Simulation summary

Formula	Symmetry	Case	Functional	Lowest optical phonon at the zone centre (negative if imaginary) [cm⁻¹]
monoclinic HfSSe	P2/m	-	PET-OMat-S+D3(BJ) (machine-learned potential)	60.78
hexagonal GaP	-	under uniaxial strain of +1% in the [11-20] direction	DFT (PBEsol)	73.23
LaYO3	P3m1	-	DFT (PBE)	113.8
cubic BaSnO3	Pm-3m	relaxed from orthorhombic Amm2	DFT (PBEsol)	126.4
Ca2In2O5	Pmm2	-	r2SCAN meta-GGA	81.42
trigonal ordered Mg0.5Hg0.5O	P3m1	-	MACE-MPA-0 (machine-learned potential)	40.99
gamma-MoC	-	-	DFT-LDA	573.0
GaAlBi2	P3m1	-	PET-OMat-S (machine-learned potential)	29.20